## aluminum (space group #225), under a constant hydrostatic pressure of 8 GPa, in tension along [100], other stresses relaxed, stress and strain counted from the hydrostatic state
r²SCAN results
remark: past the first instability in r2SCAN
distance between the Al-Al neighbours that the load stretches most (at 32.5% tensile strain): 3.174 Å
distance between the Al-Al neighbours that the load stretches most (at 35% tensile strain): 3.212 Å
distance between the Al-Al neighbours that the load stretches most (at 37.5% tensile strain): 3.250 Å
distance between the Al-Al neighbours that the load stretches most (at 40% tensile strain): 3.288 Å
distance between the Al-Al neighbours that the load stretches most (at 42.5% tensile strain): 3.327 Å